First-principles data

Q: What does r2SCAN meta-GGA give for ScSi2 (scandium disilicide) (I41/amd) (lattice fixed to that of YSi2)?
A: The D(E) averaged from about 0.2 eV below to about 0.2 eV above EF is 0.501 states/eV per atom, the unscreened plasma energy averaged over polarisation directions is 5.201 eV, the in-plane Drude plasma frequency is 4.843 eV, the ωp ∥ c is 5.851 eV, the orientationally averaged ρλ figure of merit is 11.95 10⁻¹⁶ Ω m² and the bulk resistivity × MFP, basal plane is 13.01 10⁻¹⁶ Ω m².

Q: What does rSCAN give for V4ZnGeC2 (P-6m2)?
A: The D(E) averaged from about 0.2 eV below to about 0.2 eV above EF is 0.569 states/eV per atom.

Task: estimate the BEEF-vdW result for YMn2Sn2 (I4/mmm) (remark: not the ground state).
Answer: D(E) averaged from about 0.2 eV below to about 0.2 eV above EF 0.914 states/eV per atom, spin polarisation near the Fermi level -45.03 % and highest spin moment of any atom 3.482 μ_B

Task: estimate the SCAN result for TiZr3Ga2 (Fmm2).
Answer: D(E) averaged from about 0.2 eV below to about 0.2 eV above EF 0.947 states/eV per atom

Task: estimate the r2SCAN+rVV10 result for Ti6BAs2 (P-62m).
Answer: D(E) averaged from about 0.2 eV below to about 0.2 eV above EF 0.369 states/eV per atom

Q: What does rVV10 give for vulcanite copper monotelluride (Pmmn) ((001) biaxial strain, ε = +3%)?
A: The D(E) averaged from about 0.2 eV below to about 0.2 eV above EF is 0.481 states/eV per atom, the Fermi velocity averaged over the Fermi surface is 5.585 10⁵ m/s and the half-trace of the in-plane stress tensor (compression negative) is 1.643 GPa.

Task: estimate the DFT (PBEsol) result for YScCuIn (F-43m).
Answer: D(E) averaged from about 0.2 eV below to about 0.2 eV above EF 0.902 states/eV per atom, Fermi velocity averaged over the Fermi surface 2.243 10⁵ m/s, Hill-averaged shear modulus GH 26.11 GPa, isotropic Young's modulus in the Voigt–Reuss–Hill (VRH) scheme 70.39 GPa, c11 105.5 GPa and c12 63.21 GPa

Task: estimate the WC result for Al2ScZn (F-43m).
Answer: D(E) averaged from about 0.2 eV below to about 0.2 eV above EF 0.696 states/eV per atom

Q: What does rMS-RPBEl give for Pt2AuZn (Pmm2) (lattice fixed to that of Pt2CuZn)?
A: The D(E) averaged from about 0.2 eV below to about 0.2 eV above EF is 0.448 states/eV per atom and the Fermi velocity averaged over the Fermi surface is 5.791 10⁵ m/s.

Task: estimate the rVV10 result for AuGaTe2 (P1).
Answer: D(E) averaged from about 0.2 eV below to about 0.2 eV above EF 0.103 states/eV per atom

Task: estimate the DFT-LDA result for Zr2ZnAl3 (R-3m).
Answer: D(E) averaged from about 0.2 eV below to about 0.2 eV above EF 0.533 states/eV per atom

Task: estimate the MS-PBEl result for TiTaCr4 (F-43m).
Answer: D(E) averaged from about 0.2 eV below to about 0.2 eV above EF 0.583 states/eV per atom

Q: What does WC give for TiNb2Mo3 (Cmmm)?
A: The D(E) averaged from about 0.2 eV below to about 0.2 eV above EF is 0.919 states/eV per atom.

Task: estimate the r2SCAN+rVV10 result for W4Si3Ge (C2/m).
Answer: D(E) averaged from about 0.2 eV below to about 0.2 eV above EF 0.541 states/eV per atom

Task: estimate the AM05 result for TiVSi2 (Immm).
Answer: D(E) averaged from about 0.2 eV below to about 0.2 eV above EF 0.622 states/eV per atom and Fermi velocity averaged over the Fermi surface 4.154 10⁵ m/s

Q: What does r2SCAN meta-GGA give for BaMgAl (I4/mmm) (uniaxial [110] strain of +2%, laterally clamped)?
A: The D(E) averaged from about 0.2 eV below to about 0.2 eV above EF is 0.651 states/eV per atom, the E_strain is 2.239 meV per atom and the axial stress under uniaxial loading (tensile positive) is 1.058 GPa.

Task: estimate the HISS+SOC result for LuZrZn6 (P-6m2).
Answer: D(E) averaged from about 0.2 eV below to about 0.2 eV above EF 0.323 states/eV per atom

Q: What does sX-LDA give for gamma-molybdenum monocarbide (P-6m2) ((10-10) biaxial strain, ε = +1%)?
A: The D(E) averaged from about 0.2 eV below to about 0.2 eV above EF is 0.180 states/eV per atom and the Fermi velocity averaged over the Fermi surface is 6.155 10⁵ m/s.

Q: What does vdW-DF give for VCu (P21/m)?
A: The D(E) averaged from about 0.2 eV below to about 0.2 eV above EF is 0.998 states/eV per atom, the unscreened plasma energy averaged over polarisation directions is 4.844 eV and the orientationally averaged ρλ figure of merit is 7.822 10⁻¹⁶ Ω m².

Q: What does HSE06 hybrid DFT give for YCu2GeSi (I4mm)?
A: The D(E) averaged from about 0.2 eV below to about 0.2 eV above EF is 0.165 states/eV per atom, the Hill-averaged shear modulus GH is 65.36 GPa, the isotropic Young's modulus in the Voigt–Reuss–Hill (VRH) scheme is 163.6 GPa, the c11 is 186.8 GPa, the c12 is 57.82 GPa and the c13 is 78.33 GPa.

Task: estimate the rVV10 result for ZrNbSe2Te2 (P2/m).
Answer: D(E) averaged from about 0.2 eV below to about 0.2 eV above EF 0.562 states/eV per atom, Hill-averaged shear modulus GH 22.22 GPa, isotropic Young's modulus in the Voigt–Reuss–Hill (VRH) scheme 55.05 GPa and Poisson's ratio νH in the Hill approximation 0.239

Task: estimate the r2SCAN meta-GGA result for AuAg3 (P63/mmc).
Answer: D(E) averaged from about 0.2 eV below to about 0.2 eV above EF 0.274 states/eV per atom

Task: estimate the HSE12 result for ScPdGa (Cmcm).
Answer: D(E) averaged from about 0.2 eV below to about 0.2 eV above EF 0.230 states/eV per atom

Task: estimate the DFT (PBEsol) result for CuNiSn4 (R-3m).
Answer: D(E) averaged from about 0.2 eV below to about 0.2 eV above EF 0.362 states/eV per atom, Hill-averaged shear modulus GH 22.38 GPa, isotropic Young's modulus in the Voigt–Reuss–Hill (VRH) scheme 61.69 GPa, c11 114.4 GPa, c12 63.62 GPa and c13 75.96 GPa

Q: What does SCAN give for VSi (P213) (on the lattice of WSi)?
A: The D(E) averaged from about 0.2 eV below to about 0.2 eV above EF is 0.492 states/eV per atom.

Q: What does BLYP give for FeB-type zirconium monogermanide?
A: The D(E) averaged from about 0.2 eV below to about 0.2 eV above EF is 0.266 states/eV per atom.

Task: estimate the r2SCAN meta-GGA result for Ta6AgPd3 (Amm2) (on the lattice of Ta6AgAu3).
Answer: D(E) averaged from about 0.2 eV below to about 0.2 eV above EF 0.638 states/eV per atom

Q: What does DFT (PBEsol) give for SrNiCuGa (R3m)?
A: The D(E) averaged from about 0.2 eV below to about 0.2 eV above EF is 0.533 states/eV per atom, the Fermi velocity averaged over the Fermi surface is 5.532 10⁵ m/s, the Hill-averaged shear modulus GH is 30.41 GPa, the isotropic Young's modulus in the Voigt–Reuss–Hill (VRH) scheme is 79.17 GPa, the c11 is 159.1 GPa and the c12 is 64.04 GPa.

Task: estimate the DFT (PBEsol) result for TaPd (P4/nmm) (+1.6% uniaxial strain along [100]).
Answer: D(E) averaged from about 0.2 eV below to about 0.2 eV above EF 0.561 states/eV per atom, Fermi velocity averaged over the Fermi surface 4.393 10⁵ m/s, E_strain 1.453 meV per atom and axial stress under uniaxial loading (tensile positive) 1.619 GPa

Task: estimate the r2SCAN meta-GGA result for ZrTi3Si4 (Cm) (-2% [100] uniaxial strain).
Answer: D(E) averaged from about 0.2 eV below to about 0.2 eV above EF 0.374 states/eV per atom, E_strain 3.433 meV per atom and axial stress under uniaxial loading (tensile positive) -3.485 GPa

Task: estimate the HSE06 hybrid DFT result for TaRuAl (Cmcm).
Answer: D(E) averaged from about 0.2 eV below to about 0.2 eV above EF 0.255 states/eV per atom

Q: What does AM05 give for LaNiIn3 (I-4m2)?
A: The D(E) averaged from about 0.2 eV below to about 0.2 eV above EF is 0.641 states/eV per atom.